First-principles data

Co2AuSe4 (I4_1/amd), neutral vacant Co site, 28-atom cell, μ_i = μ_i(pure element) by r2SCAN+rVV10 => formation energy 2.4 eV
LaHf2Ir2 (I4/mmm), neutral Hf-on-La antisite, 25-atom cell, μ_i = μ_i(pure element) by r2SCAN meta-GGA => formation energy 1.7 eV
Zr6CoAs2 (P31m), neutral Co self-interstitial, 27-atom cell, μ_i = μ_i(pure element) by BEEF-vdW (remark: doubtful: it includes the strain energy of another functional's geometry) => formation energy 1.5 eV
MgZrNb2O8 (P2), neutral vacant Nb site (site 2 of 2), 48-atom cell, μ_i = μ_i(pure element) by r2SCAN meta-GGA => formation energy 18.1 eV
Sc6Sb5Se (C2/m), neutral vacant Sb site (site 1 of 3), 36-atom cell, μ_i = μ_i(pure element) by GGA-PBEsol => formation energy 3.0 eV
Ba4SeTe3 (Pmmm), neutral Ba vacancy (site 1 of 3), 32-atom cell, from the pure elements by r2SCAN+D3(BJ)-ATM (remark: doubtful: it includes the strain energy of another functional's geometry) => formation energy 7.0 eV
Sc7Ga3N2 (Cmmm), neutral vacant N site, 24-atom cell, μ_i = μ_i(pure element) by r2SCAN meta-GGA => formation energy 5.2 eV
YAgPd6O8 (Pm-3), neutral vacant O site, 32-atom cell, μ_i = μ_i(pure element) by optB88-vdW (remark: doubtful: it includes the strain energy of another functional's geometry) => formation energy 2.8 eV
ScSb (P6_3/mmc), neutral Sc-on-Sb antisite (site 2 of 2), 32-site supercell, μ_Sb at the Sb-rich limit by r2SCAN+SOC (remark: doubtful: it includes the strain energy of another functional's geometry) => formation energy 6.9 eV
Ba3Ti2S7 (I4/mmm), neutral vacant Ba site (9-fold site), 24-atom cell, μ_i = μ_i(pure element) by r2SCAN+SOC (remark: doubtful: it includes the strain energy of another functional's geometry) => formation energy 7.2 eV
ScRhNi2B (P4/mmm), neutral O interstitial, 30-atom cell, μ_i = μ_i(pure element) by r2SCAN meta-GGA => formation energy -3.0 eV
Ti3GeO8 (P2), neutral vacant O site (site 3 of 4), 24-atom cell, μ_i = μ_i(pure element) by GGA-PBEsol => formation energy 3.8 eV